DFT results

1. HfO₂, tetragonal, S.G. P42/nmc, 12.5% of cation sites occupied by Ce, in-plane lattice fixed to the polar phase's (001) plane at 0% biaxial strain, most stable orientation of this phase, one Hf₂₈Ce₄O₆₄ special quasirandom structure: LDA (remark: the same calculation in r2SCAN+rVV10 missed its lab check; the tetragonal cell is distorted, and is tetragonal only on average) ε_r^S (static, mean) 39.6, static permittivity normal to the film at fixed strain, with its fourfold axis in the film's plane 41.3, lowest eigenvalue of the clamped static dielectric tensor 23.0, median principal value of the static relative permittivity tensor, constant strain 37.5, highest principal static relative permittivity at constant strain 58.4
2. Ge–H oxidation reaction between GeF₃-H and CH3C(O)OOH in water, 1 M etchant, +3 explicit H2O, multi-step oxidation: LC-ωPBE-D3(BJ)/SMD//B3LYP-D4 (remark: this method missed its lab check; no saddle was found, so a constrained structure stands in for it; in ωB97M-V/SMD it lies below a neighboring minimum, so is no barrier from that side) ΔG at 25 °C from the separated reactants to the first transition state (Ge–O bond formation with hydrogen transfer) 34.9 kJ/mol
3. borophosphosilicate glass with three B and two P to 14 Si (modelled as Si28B6P4O75), one H2O molecule, at one cell's lowest site, centred 1.93 Å from the nearest atom of the undisturbed glass, closest contact H to O 1.44 Å: PBE0-D3(BJ) on r2SCAN+rVV10 geometries (remark: not checked against measurements; the glass is a bond-switching model) dissolution energy (referenced to the free gas, negative if favorable) -0.70 eV
4. Pd2Si (P-62m), N trapped at a vacancy of Pd, the lowest of the inequivalent Pd sites: RPBE on rescaled r2SCAN geometries (remark: not checked against measurements) common logarithm of the vacancy content per matrix atom that puts half of the N in N–vacancy complexes at 100 °C -7.4, common logarithm of the vacancy content per matrix atom that puts half of the N in N–vacancy complexes at 400 °C -4.4, common logarithm of the vacancy content per matrix atom that puts half of the N in N–vacancy complexes at 800 °C -3.0
5. low-density amorphous structure of InGaZnO₄ at 4.75 grams per cubic centimetre, O atom (neighbours Ga at 1.83 Å (which has 3 O), In at 2.03 Å (5 O), Zn at 2.10 Å (4 O); 3.14 Å from the defect) at an O vacancy (charge 0; the missing O was bonded to 1 In, 1 Ga and 1 Zn; nearest metals In at 1.6 Å, Ga at 1.7 Å, Zn at 1.8 Å, In at 3.7 Å and Zn at 4.0 Å): HSE06 ΔSCF on r2SCAN geometries (remark: not checked against measurements; a learned potential made the glass) ΔE_B(O 1s) with respect to the pristine-film O average -0.45 eV
6. single gas-phase pair of neutral Br and Ir atoms, lowest state found, E(AB) − E(A) − E(B): scalar-relativistic MP2 (remark: not checked against measurements) E_int at R = 0.5 Å 3176.5 eV, E_int at R = 0.6 Å 1662.3 eV, E_int at R = 0.7 Å 939.1 eV, E_int at R = 0.8 Å 562.7 eV, E_int at R = 0.9 Å 347.3 eV, E_int at R = 1 Å 216.1 eV
7. cubic indium sesquioxide, Bi replacing In, charge-state-specific ground-state geometry: DD-r2SCAN (remark: not checked against measurements) lowest of the three principal elastic dipole components, charge +2, Fermi level pinned to the VBM (positive = lattice dilation) 3.4 eV, middle eigenvalue of the elastic dipole tensor, charge state +2, E_F at the valence band maximum (positive for lattice expansion) 3.4 eV, P_1 in the +2 charge state for E_F = E_v (elastic dipole principal values ordered P_1 ≥ P_2 ≥ P_3, positive for dilatation of the crystal) 6.7 eV
8. an extra In atom in silicon-rich hydrogenated amorphous silicon nitride (SiN:H) with 13% H, charge +1, mean over cells: DD-PBE0 on r2SCAN geometries (remark: not checked against measurements; the glass is a bond-switching model; an electronic state is unsure; a lower path may be missing) energy barrier to migrate 10 Å from the most stable site 3.34 eV